Calculated properties

C₂CuSnZr₄ (space group P6̄m2) by MACE-MPA-0 (machine-learned potential) (remark: doubtful: the cell is unstable against strain in DFT) → elastic stiffness coefficient c44 20.04 GPa, Poisson's ratio (Hill) 0.350, longitudinal wave speed c_L in a polycrystal 5.192 km s⁻¹, polycrystalline transverse sound velocity 2.493 km s⁻¹, θ_D from elastic constants 323.8 K
Hg₅MgS₃Se₃ (space group P3m1) by GGA-PBEsol → elastic stiffness coefficient c44 12.27 GPa, Poisson's ratio (Hill) 0.377, longitudinal wave speed c_L in a polycrystal 3.216 km s⁻¹, polycrystalline transverse sound velocity 1.430 km s⁻¹, θ_D from elastic constants 160.9 K
Al₅In₃P₆Sb₂ (space group R3m) by PET-MAD-S 1.6 (machine-learned potential) → elastic stiffness coefficient c44 30.81 GPa, Poisson's ratio (Hill) 0.283, calculated Vickers hardness (empirical relation) 5.098 GPa, longitudinal wave speed c_L in a polycrystal 5.377 km s⁻¹, polycrystalline transverse sound velocity 2.958 km s⁻¹, θ_D from elastic constants 338.2 K
ZrCuGe (space group P4/nmm) by SevenNet-l3i5 (machine-learned potential) → elastic stiffness coefficient c44 50.89 GPa, Poisson's ratio (Hill) 0.347, longitudinal wave speed c_L in a polycrystal 5.170 km s⁻¹, polycrystalline transverse sound velocity 2.499 km s⁻¹, θ_D from elastic constants 327.8 K
AlLaMgY (space group F4̄3m) by GGA-PBEsol → elastic stiffness coefficient c44 52.42 GPa, Poisson's ratio (Hill) 0.240, longitudinal wave speed c_L in a polycrystal 4.576 km s⁻¹, polycrystalline transverse sound velocity 2.676 km s⁻¹, θ_D from elastic constants 298.2 K
Ag₂GeHgSe₄ (space group I4̄) by GGA-PBEsol → elastic stiffness coefficient c44 19.88 GPa, Poisson's ratio (Hill) 0.381, longitudinal wave speed c_L in a polycrystal 3.414 km s⁻¹, polycrystalline transverse sound velocity 1.497 km s⁻¹, θ_D from elastic constants 170.2 K
CoIrNb (space group P6₃/mmc) by PET-OMat-S (machine-learned potential) → elastic stiffness coefficient c44 93.42 GPa, Poisson's ratio (Hill) 0.303, longitudinal wave speed c_L in a polycrystal 5.431 km s⁻¹, polycrystalline transverse sound velocity 2.885 km s⁻¹, θ_D from elastic constants 396.8 K
In₂Ni (space group Fm3̄m) by HSE → elastic stiffness coefficient c44 34.33 GPa, Poisson's ratio (Hill) 0.313, longitudinal wave speed c_L in a polycrystal 4.152 km s⁻¹, polycrystalline transverse sound velocity 2.166 km s⁻¹, θ_D from elastic constants 267.9 K
AgGaSrZn (space group R3m) by PET-OMat-S (machine-learned potential) → elastic stiffness coefficient c44 11.13 GPa, Poisson's ratio (Hill) 0.304, longitudinal wave speed c_L in a polycrystal 3.360 km s⁻¹, polycrystalline transverse sound velocity 1.782 km s⁻¹, θ_D from elastic constants 204.1 K
Al₄As₄InSb (space group R3m) by PET-OMAD-S (machine-learned potential) → elastic stiffness coefficient c44 27.75 GPa, Poisson's ratio (Hill) 0.281, calculated Vickers hardness (empirical relation) 4.660 GPa, longitudinal wave speed c_L in a polycrystal 4.878 km s⁻¹, polycrystalline transverse sound velocity 2.692 km s⁻¹, θ_D from elastic constants 304.9 K
CrCu₄In (space group F4̄3m) by r²SCAN → elastic stiffness coefficient c44 59.09 GPa, largest local spin magnetic moment μ_spin 3.864 Bohr magnetons, Poisson's ratio (Hill) 0.328, longitudinal wave speed c_L in a polycrystal 4.768 km s⁻¹, polycrystalline transverse sound velocity 2.415 km s⁻¹, θ_D from elastic constants 336.5 K
MoN₄TiV₂ (space group P3m1) by PET-OMat-S (machine-learned potential) → elastic stiffness coefficient c44 224.1 GPa, Poisson's ratio (Hill) 0.211, longitudinal wave speed c_L in a polycrystal 9.552 km s⁻¹, polycrystalline transverse sound velocity 5.780 km s⁻¹, θ_D from elastic constants 905.4 K